| Formula | Case | Method | Remark | Dissociation energy at 0 K [eV] |
|---|---|---|---|---|
| gas-phase dissociation CuCl(NMe3)⁺ → CuCl + NMe3⁺ | - | ωB97M-V//ωB97X-D3(BJ) | not checked against measurements; the double hybrid and the other functionals disagree | 1.02 |
| unimolecular decomposition AsH2(NCO)⁻ → H⁻ + AsH(NCO) in vacuum | - | ωB97M-V//ωB97X-D3(BJ) | not checked against measurements | 2.83 |
| gas-phase dissociation SnCl3(NEtMe)⁺ → SnCl2(NEtMe) + Cl⁺ | - | ωB97M-V//ωB97X-D3(BJ) | not checked against measurements; the ion is at best metastable | 8.10 |
| reaction CHBrI⁺(g) → CHBr⁺(g) + I(g) | - | ωB97M-V//ωB97X-D3(BJ) | not checked against measurements | 3.36 |
| gas-phase dissociation NHEt⁺ (rearranged) → NEt + H⁺ | parent molecule: ethylaminyl radical | ωB97M-V//ωB97X-D3(BJ) | not checked against measurements | 11.80 |
| the gas-phase dissociation Ni(CO)3(SMe2)⁻ (in loosely held pieces) → Ni(CO)2(SMe2)⁻ + CO | - | ωB97M-V//ωB97X-D3(BJ) | not checked against measurements; the double hybrid and the other functionals disagree | 1.30 |
| gas-phase dissociation HfCp2Br⁺ → HfCpBr⁺ + Cp | - | ωB97M-V//ωB97X-D3(BJ) | not checked against measurements | 5.20 |
| gas-phase dissociation Ir(acac)(CO)2⁺ → Ir(acac)(CO) + CO⁺ | acac: acetylacetonato | ωB97M-V//ωB97X-D3(BJ) | not checked against measurements | 9.13 |
| the gas-phase dissociation Zr(MeCp)Me⁺ → Zr(MeCp)⁺ + CH3 | - | ωB97M-V//ωB97X-D3(BJ) | not checked against measurements | 2.78 |
| reaction GeCl3I⁺(g) → GeCl3(g) + I⁺(g) | - | ωB97M-V//ωB97X-D3(BJ) | not checked against measurements | 2.92 |
| bond cleavage in isolated W(CO)2(N2)⁻ giving W(CO)2⁻ + N2 | - | ωB97M-V//ωB97X-D3(BJ) | not checked against measurements; spin-contaminated | 1.19 |
| the gas-phase dissociation HNCO⁺ → NCO⁺ + H | parent molecule: isocyanic acid | ωB97M-V//ωB97X-D3(BJ) | not checked against measurements | 4.86 |
| the gas-phase dissociation SOF3⁻ → SOF2⁻ + F | - | ωB97M-V//ωB97X-D3(BJ) | not checked against measurements | 4.15 |
| gas-phase dissociation CoCp(CO)(N2)⁺ → CoCp(CO)⁺ + N2 | - | ωB97M-V//ωB97X-D3(BJ) | not checked against measurements; the double hybrid and the other functionals disagree; a ground state's spin is unsure | 0.77 |
| gas-phase dissociation Al(OiPr)2⁺ (rearranged) → Al(OiPr) + OiPr⁺ (rearranged) | - | ωB97M-V//ωB97X-D3(BJ) | not checked against measurements; unsure, as CCSD(T) disagrees | 1.79 |
| gas-phase dissociation Ir(Me-amd)(CO)⁻ (rearranged) → Ir(CO) + Me-amd⁻ | Me-amd: N,N'-dimethylacetamidinato | ωB97M-V//ωB97X-D3(BJ) | not checked against measurements | 3.08 |
| the gas-phase dissociation RuCpH(CO)⁻ → RuCp(CO) + H⁻ | - | ωB97M-V//ωB97X-D3(BJ) | not checked against measurements | 3.62 |
| reaction Ru(CO)4(N2)⁺(g) → Ru(CO)3(N2)⁺(g) + CO(g) | - | ωB97M-V//ωB97X-D3(BJ) | not checked against measurements; far from the other functionals | 1.02 |
| the gas-phase dissociation pyrimidine⁺ (rearranged) → C4H3N2 (SMILES [c]1cncnc1) + H⁺ | - | ωB97M-V//ωB97X-D3(BJ) | not checked against measurements | 9.05 |
| reaction Cr(PF3)2⁺(g) → Cr(PF3)⁺(g) + PF3(g) | - | ωB97M-V//ωB97X-D3(BJ) | not checked against measurements | 0.79 |
| gas-phase dissociation SnMe2(NH2)⁻ → SnMe(NH2)⁻ + CH3 | - | ωB97M-V//ωB97X-D3(BJ) | not checked against measurements | 2.55 |
| gas-phase dissociation GeH2(GeH3)⁺ → GeH2⁺ (as loosely held pieces) + GeH3 | - | ωB97M-V//ωB97X-D3(BJ) | not checked against measurements | 3.18 |
| the gas-phase dissociation SiH3(OPh)⁺ → SiH2(OPh)⁺ + H | - | ωB97M-V//ωB97X-D3(BJ) | not checked against measurements | 2.68 |
| gas-phase dissociation ZnMe(NC4H8)⁺ → ZnMe + NC4H8⁺ (rearranged) | ligand: pyrrolidino | ωB97M-V//ωB97X-D3(BJ) | not checked against measurements | 1.06 |
| anion dissociation (BO2⁻ → BO⁻ + O, gas phase) | - | ωB97M-V//ωB97X-D3(BJ) | not checked against measurements | 7.37 |
| H-atom loss from the weakly bound gas-phase complex CHFClBr⁻ to give CFClBr⁻ | - | ωB97M-V//ωB97X-D3(BJ) | not checked against measurements | 2.93 |
| gas-phase dissociation Ph⁻ → C6H4 (SMILES c1ccccc#1) + H⁻ | parent molecule: phenyl radical | ωB97M-V//ωB97X-D3(BJ) | not checked against measurements | 3.99 |
| gas-phase dissociation NEtMe⁺ (rearranged) → NEt⁺ (rearranged) + CH3 | parent molecule: ethylmethylaminyl radical | ωB97M-V//ωB97X-D3(BJ) | not checked against measurements | 4.83 |
| gas-phase dissociation Si(NHSiMe3)⁺ → Si + NHSiMe3⁺ (rearranged) | - | ωB97M-V//ωB97X-D3(BJ) | not checked against measurements | 4.31 |
| gas-phase dissociation CuCp(PH3)⁺ → CuCp + PH3⁺ | - | ωB97M-V//ωB97X-D3(BJ) | not checked against measurements | 4.32 |
| the gas-phase dissociation ZnCl(NEt2)⁺ → Zn(NEt2)⁺ + Cl | - | ωB97M-V//ωB97X-D3(BJ) | not checked against measurements | 4.11 |
| the gas-phase dissociation TaF⁻ → Ta + F⁻ | - | ωB97M-V//ωB97X-D3(BJ) | not checked against measurements; includes a large, rough spin-orbit shift; an atom's spin-orbit lowering may be too small | 3.12 |